Calculated properties

wolfram [Pm-3n], P bound to a monovacancy, energetically most favorable W site / PBEsol on rescaled r²SCAN geometries (remark: not checked against measurements) / log10 of the vacancy concentration per host atom required to trap 50% of the P at 100 °C -93.4 / log10 of the vacancy concentration per host atom required to trap 50% of the P at 400 °C -52.2 / log10 of the vacancy concentration per host atom required to trap 50% of the P at 800 °C -33.1